formula; symmetry; theory; enthalpy of formation [eV/atom]
HoTl2KCl6; R-3; r2SCAN+rVV10; -2.04
Cs3RbRe2O8; C2/m; r2SCAN; -1.93
Np2K3O5F2; I4/mmm; r2SCAN; -3.09
Ta4Ca3O12F2; R-3m; r2SCAN; -3.41
ZnPt5Ti4; P4/mmm; r2SCAN; -0.94
Zn2AuGd; Cmcm; r2SCAN; -0.56
SrZrV2O8; C2/m; r2SCAN; -3.06
GaRhTi2; Cmmm; r2SCAN; -0.63
SnNi7As2; I4/mmm; r2SCAN; -0.20
Ca2Ru2Al; Immm; r2SCAN; -0.20
InAu4Ba2Si3; P-4m2; r2SCAN; -0.50
NpAgBr5; C2/c; r2SCAN+rVV10; -1.23
ReBa2O5; Pnma; r2SCAN; -2.58
AlTi4C2Sb; P-6m2; r2SCAN; -0.76
Ga3Pd4Ca4; C2/c; r2SCAN; -0.79
PuTl3Sb2S6; P-1; r2SCAN+rVV10; -0.76
VRh6Ga; P4/mmm; r2SCAN; -0.39
Co8FeHf3; R3m; r2SCAN; -0.22
Sc2Ni3Pt3; Pmmm; r2SCAN; -0.81
LaFe2GeC; Cmcm; r2SCAN; -0.27
MnCeO4; I-4m2; r2SCAN+U; -2.49
VPd6Cu; P4/mmm; r2SCAN; -0.19
PdSb2O6; P-31m; r2SCAN; -1.22
TaNbPd; P4/nmm; r2SCAN; -0.27